Computed values

With r2SCAN, we obtain for a La2Au6Sn(10-10) slab [P-3m1, trigonal] (slab: large) a r2SCAN Ead(COOH) of -1.17 eV, a r2SCAN Ead(HCOO) of -2.52 eV and a r2SCAN adsorption energy difference (COOH minus HCOO) of 1.350 eV.

Calculations on a Nb6Fe7 mu phase(11-20) slab (slab: large) with r2SCAN yield a r2SCAN Ead(COOH) of -2.43 eV, a r2SCAN Ead(HCOO) of -3.67 eV and a r2SCAN adsorption energy difference (COOH minus HCOO) of 1.243 eV.

Calculations on a Ti2Fe3Si(0001) slab [P63/mmc, hexagonal] with r2SCAN yield a r2SCAN Ead(COOH) of -2.72 eV, a r2SCAN Ead(HCOO) of -3.60 eV and a r2SCAN adsorption energy difference (COOH minus HCOO) of 0.882 eV.

Calculations on a Ni9O10(10-3) slab [P-1, triclinic] with r2SCAN yield a r2SCAN Ead(COOH) of -0.58 eV, a r2SCAN Ead(HCOO) of -1.18 eV and a r2SCAN adsorption energy difference (COOH minus HCOO) of 0.6 eV.

Calculations on the (110) surface of SrMgAg5 [I-4m2] with r2SCAN yield a r2SCAN Ead(COOH) of -1.40 eV, a r2SCAN Ead(HCOO) of -2.84 eV and a r2SCAN adsorption energy difference (COOH minus HCOO) of 1.440 eV.

Calculations on a NdMgNi4H4(110) slab [Pmn21, orthorhombic] with r2SCAN yield a r2SCAN Ead(COOH) of -1.98 eV, a r2SCAN Ead(HCOO) of -2.71 eV and a r2SCAN adsorption energy difference (COOH minus HCOO) of 0.734 eV.

Calculations on the (001) surface of Ca2Ni7P4 [Pmn21] with r2SCAN yield a r2SCAN Ead(COOH) of -2.18 eV, a r2SCAN Ead(HCOO) of -3.05 eV and a r2SCAN adsorption energy difference (COOH minus HCOO) of 0.872 eV.

Calculations on a Sc2Fe3Si(0001) slab [P63/mmc, hexagonal] with r2SCAN yield a r2SCAN Ead(COOH) of -2.81 eV, a r2SCAN Ead(HCOO) of -3.67 eV and a r2SCAN adsorption energy difference (COOH minus HCOO) of 0.864 eV.